{"formula": "amorphous ZrF4", "case": "reaction ZrH4* → Zr vacancy + ZrH4(g) at a top Zr atom (originally bonded to 6 F), 1.39 nm² cell", "xc": "r2SCAN+rVV10", "remark": "not checked against measurements; one site of one small amorphous model", "desorption energy of the volatile etch product [eV]": 4.40}
{"formula": "atomic Cl on the TiN(100) surface", "case": "chlorine in the energetically favored site, area density 1.4 nm⁻²", "xc": "rev-vdW-DF2", "remark": "this method missed its lab check on pure metals", "reaction energy of HCl(g) → Cl* + ½ H2(g), negative if exothermic [eV]": -1.57}
{"formula": "gas-phase dissociation Se(OH)(OtBu) → Se(OtBu) + OH", "xc": "ωB97M-V//ωB97X-D3(BJ)", "remark": "not checked against measurements", "bond dissociation energy D_0 [eV]": 2.83}
{"formula": "Ge vacancy near the GeO2/Ge(001) interface", "case": "2.1 Å into Ge from interface 1, 4-fold Ge-coordinated site", "xc": "TASK", "remark": "one site in one model; the defect moves or rebonds away from this site; includes a wider rearrangement of the stack; not converged with the cell's size; the same calculation in HSE06 missed its lab check", "effective electron correlation energy, U_eff, of the defect in charge state -1 [eV]": 0.20, "effective electron correlation energy, U_eff, of the defect in charge state -2 [eV]": 1.06}
{"formula": "rutile TiO2 with 1 In for Ti and 1 P for Ti in 16 formula units", "case": "lowest arrangement found, stress-free, space group Cm", "xc": "r2SCAN+rVV10", "remark": "not checked against measurements", "average Ti bond length [Å]": 1.949, "d_min of Ti bonds [Å]": 1.826, "Ti-site ECoN": 5.8, "max. Ti displacement from ideal site [Å]": 0.14, "average P bond length [Å]": 1.662, "d_min of P bonds [Å]": 1.593}
{"formula": "homogeneous gas-phase protolytic reaction between ZrCl3F and HF producing ZrCl2F2 and HCl", "xc": "r2SCAN-D4//ωB97X-D3(BJ)", "remark": "the same calculation in ωB97M-V missed its lab check on transition metals' reaction enthalpies", "molar reaction enthalpy ΔrH at T = 298 K [kJ/mol]": -25.3}
{"formula": "a-In-Zn-O (cation ratio In:Zn = 1:5)", "case": "Zn atom (bonded to 4 O; 3.49 Å from the defect) at an O vacancy (charge 0; the missing O was bonded to 1 In and 3 Zn; nearest metals Zn at 1.5 Å, Zn at 2.0 Å, Zn at 2.4 Å, In at 2.5 Å and Zn at 3.1 Å)", "xc": "HSE06 on r2SCAN geometries", "remark": "such values missed their lab check; a learned potential made the glass; the sign means little, as η is near 1", "QCC C_Q for Zn-67 [MHz]": -17.1}
{"formula": "OH-terminated α-cristobalite SiO2(101) with 4.9 OH nm⁻² as single silanols", "case": "reaction O-H* + BCl3 + NH3 → O-BCl2* + NH3·HCl (first ligand exchange), periodic cell with a 1.63 nm² cross section", "xc": "r2SCAN+rVV10", "remark": "the saddle covers only a later part of the step", "TS bond length of the new B-O bond [Å]": 1.35, "saddle-point distance R(O···H) of the bond broken in the reaction [Å]": 2.71, "saddle-point distance R(B···Cl) of the bond broken in the reaction [Å]": 2.91}
{"formula": "monolayer MoS2", "case": "one impact of a neutral 50 eV Ar atom, approach at 75° from perpendicular, extrapolated incoming path passing two first-layer S atoms at 1.18 and 0.63 Å, target temperature 0 K, depth increasing inward from the highest host atom", "xc": "r2SCAN molecular dynamics", "remark": "one trajectory, not a mean", "nearest-neighbor distance dNN of the projectile at 0.8 fs [Å]": 3.77, "nearest-neighbor distance dNN of the projectile at 5 fs [Å]": 3.49, "nearest-neighbor distance dNN of the projectile at 9.2 fs [Å]": 3.33, "nearest-neighbor distance dNN of the projectile at 13.4 fs [Å]": 3.29, "nearest-neighbor distance dNN of the projectile at 17.6 fs [Å]": 3.37, "nearest-neighbor distance dNN of the projectile at 21.8 fs [Å]": 3.00}
{"formula": "Nb adatom on Cu(110)", "xc": "transition-state theory on RPBE with r2SCAN+rVV10's prefactor", "remark": "the same calculation in r2SCAN+rVV10 missed its lab check on barriers; the adatom is metastable, as it's lower once it enters or rearranges the surface; functionals disagree on its spin; only a scale, as the barrier is under 3 kT", "single-path hopping rate in the most favorable direction at 400 °C [s⁻¹]": 1.5e+11}
{"formula": "hydroxylated anatase TiO2(001) surface (4.7 terminal OH/nm²)", "case": "surface O atom (bonded to H and Ti, and to Mg of the adsorbate; donating an H bond to O; 0.3 Å below the adsorbate-free surface's top heavy atom; one of 2 alike) beside the adsorbed product of the step O-H* + MgCp2 → O-Mg(C5H5)* + CpH, θ = 0.78 nm⁻²", "xc": "r2SCAN ΔSCF on r2SCAN+rVV10 geometries", "remark": "its lab check passed, but had no case like this; the real surface's full reconstruction is left out; the product may have lower forms", "EB(O 1s) (adsorbate-free surface E_vac = 0, calibrated to one experimental line) [eV]": 536.52, "oxygen 1s core-electron binding energy shift (ΔCEBE) from the same level in the substrate [eV]": 0.86, "O 1s CLS in the initial-state approximation, relative to the substrate peak [eV]": -0.16, "final-state contribution to the O 1s core-level shift relative to the substrate peak [eV]": 1.02}
{"formula": "aqueous [TiF3(OH)2]²⁻ ion", "case": "trigonal-bipyramidal, spin multiplicity 2", "xc": "B3LYP-D4/C-PCM with no outer waters", "length of the O–H bond to the most positive H atom [Å]": 0.969, "E_ZPE [kJ/mol]": 78.1, "coordination number of the Ti center": 5}
{"formula": "a-In-Ga-O (cation ratio In:Ga = 3:1)", "case": "O atom (bonded to 4 In; to 3 In without the defect; 2.54 Å from the defect) at interstitial H (charge -1; as H on metal; nearest metals In at 1.8 Å, In at 2.0 Å, Ga at 2.9 Å, In at 3.1 Å and In at 3.3 Å)", "xc": "DFT (r2SCAN)", "remark": "not checked against measurements; a learned potential made the glass; usually not the lowest form at this charge; without the cell's charged background, about 0.2 eV higher per unit of positive charge; with the core hole its sign may differ", "ΔEB(O 1s, initial state) with respect to the pristine-film O average [eV]": -0.39, "initial-state oxygen 1s core-electron binding energy minus that of the same atom without the defect [eV]": -0.22}
{"formula": "Si(100)-(2×1), with one NH2 and one H on each dimer, and every NH2 on the same side of the row", "case": "surface N atom (bonded to 2 H and Si, and to In of the adsorbate; 0.1 Å below the adsorbate-free surface's top heavy atom) beside the adsorbed product of the step N-H* + InMe3 → N-InMe2* + CH4, coverage 0.85 per nm²", "xc": "r2SCAN ΔSCF on r2SCAN+rVV10 geometries", "remark": "its lab check passed, but had no case like this; the product may have lower forms", "EB(N 1s) (adsorbate-free surface E_vac = 0, calibrated to one experimental line) [eV]": 403.31}
{"formula": "Sr-Si co-doped wurtzite GaN with 4.17% Sr and 4.17% Si on the cation sites", "case": "cell relaxed to zero stress, single Ga44Sr2Si2N48 SQS, all units switched together via the layered hexagonal phase", "xc": "DFT (LDA)", "remark": "the same calculation in r2SCAN+rVV10 missed its lab check; real films switch at far lower fields", "ideal coercive field from the steepest point of the switching energy profile, forward [MV/cm]": 43.5, "ideal coercive field from the steepest point of the switching energy profile, backward [MV/cm]": 44.2}
{"formula": "polar orthorhombic (Pca21) ZrO2 with Ga on 3.12% of the cation sites and V on 3.12% of the cation sites", "case": "stress-free, one quasi-random Zr30GaVO64 cell, uniform polarization reversal with oxygen crossing the cation planes, through Pbcm", "xc": "DFT (LDA)", "remark": "the same calculation in r2SCAN+rVV10 missed its lab check; real films switch at far lower fields", "ideal coercive field from the steepest point of the switching energy profile, forward [MV/cm]": 12.6, "ideal coercive field from the steepest point of the switching energy profile, backward [MV/cm]": 12.6}
{"formula": "Al diffusion along the Σ7 (21-30)[0001] symmetric tilt grain boundary in hcp Ru", "xc": "DFT-PBEsol", "remark": "the same calculation in r2SCAN missed its lab check; may depend on the cell's width", "activation energy difference relative to bulk diffusion, along the easiest direction [eV]": -2.43, "segregation-corrected activation energy difference, Qgb + E_seg − Q_bulk (easiest direction) [eV]": -3.28}
{"formula": "4H-SiC", "case": "F substitutional on C adjacent to a vanadium substitutional on Si, 4H polytype, charge +2, spin 1, on the hexagonal site of C and the quasi-cubic site of Si, about C1 symmetry, nucleus: V with 3 C at 1.99 to 2.03 Å and 1 F at 2.06 Å, part of the defect and with the most spin", "xc": "hybrid DFT (HSE06)", "∫(ρ↑ − ρ↓) dV over the atom's Voronoi cell [electrons]": 1.907, "integrated s spin density inside the atomic PAW sphere [electrons]": 0.016, "net p-electron spin within the atom's projector augmented-wave sphere [electrons]": 0.006, "d contribution to the site's PAW-sphere spin magnetisation [electrons]": 1.840}
{"formula": "gas-phase ion-pair formation e⁻ + InMe2(iBu) → InMe(iBu)⁺ + CH3⁻ + e⁻", "xc": "CCSD(T)//ωB97X-D3(BJ)", "remark": "not checked against measurements", "thermodynamic threshold (T = 0 K) [eV]": 8.25}
{"formula": "wurtzite GaN", "sg": "P63mc", "case": "As on N's site next to Li on Ga's site, charge +1, spin 1/2, about C1 symmetry, nucleus: Ga with 4 N at 1.90 to 1.97 Å, 3.22 Å from the atom with the most spin", "xc": "DD-PBE0 on HSE06 geometries", "remark": "a lower, rearranged state exists; the isotropic part lacks core polarization", "A_iso(⁶⁹Ga) [MHz]": -22.2, "Ga-69 dipolar hyperfine constant A_dip (A∥ = A_iso + 2A_dip) [MHz]": -0.54}
{"formula": "zinc-blende ZnSe", "sg": "F-43m", "case": "point defect Se_i, minimum-energy configuration at every charge state", "xc": "DFT (r2SCAN)", "remark": "not checked against measurements", "relaxation volume of the defect with charge +1, electron chemical potential at the VBM [Å^3]": 33.0, "relaxation volume ΔV_rel of the +1 charge state, Fermi energy at the conduction band edge [Å^3]": 43.6, "lower bound over defect orientations of the formation energy change per unit tensile biaxial strain in the (001) plane, charge +1, Fermi level at VBM [meV/%]": -167, "maximum dE_f/dε over defect orientations for biaxial tensile strain in the (001) plane, q = +1, EF at the VBM [meV/%]": -72, "strain derivative of the defect formation energy for uniaxial stress along [110] (tensile strain positive), charge state +1, EF at the VBM, minimum over defect orientations [meV/%]": -93, "upper limit over orientations of the formation energy vs. tensile strain slope, uniaxial stress along [110], charge +1, Fermi energy at the valence band edge [meV/%]": -29}
{"formula": "the reaction 2 Ru(Me-amd)2(CO)2(g) + 3 SiH4(g) → Ru2Si3(s) + 4 CH3NCCH2(g) + 4 HCN(g) + 4 CO(g) + 12 H2(g)", "case": "Me-amd: N,N'-dimethylacetamidinate", "xc": "RPBE//rev-vdW-DF2", "remark": "this method missed its lab check, putting depositions too far uphill", "electronic energy change of the reaction, ΔE [eV]": 11.69, "thermodynamic driving force as ΔG of reaction at 200 °C, each gas at 1 bar [eV]": -3.18, "thermodynamic driving force as ΔG of reaction at 300 °C, each gas at 1 bar [eV]": -5.78, "thermodynamic driving force as ΔG of reaction at 400 °C, each gas at 1 bar [eV]": -8.41}
{"formula": "PdCu3", "sg": "Pm-3m", "case": "cleavage on the (111) plane, L12, cleavage-plane spacing 2.12 Å, symmetric Cu/Pd mixed termination", "xc": "DFT (r2SCAN)", "surface broken bond density Db [per nm²]": 51.4, "longitudinal elastic constant normal to the plane [GPa]": 274}
{"formula": "monoclinic HfO2", "sg": "P21/c", "case": "N_O-Y_Hf associate, charge +3, spin 1/2, on the O site with 3 Hf at a mean 2.08 Å, about C1 symmetry, nucleus: Hf with 7 O at 2.02 to 2.26 Å and 1 N at 2.58 Å, 2.58 Å from the atom with the most spin", "xc": "hybrid DFT (HSE06)", "remark": "the isotropic part lacks core polarization", "principal component of A(¹⁷⁷Hf) with the smallest absolute value [MHz]": 14.3, "¹⁷⁷Hf principal hyperfine coupling constant (middle by magnitude) [MHz]": 15.3, "¹⁷⁷Hf principal hyperfine coupling constant (largest in magnitude) [MHz]": 18.1}